{"compound": "F-43m AlSb(110) covered by Pnma SrCaGe(100)", "method": "r2SCAN+rVV10", "interfacial work of separation [J m⁻²]": 0.99, "d_min (film–substrate) [angstrom]": 2.35, "interface dipole Δ [eV]": -2.32}
{"compound": "P6/mmm TiB2(10-11) on F-43m CdSe(110)", "method": "r2SCAN+rVV10", "remark": "this method failed a lab check: work of separation", "interfacial work of separation [J m⁻²]": 1.38}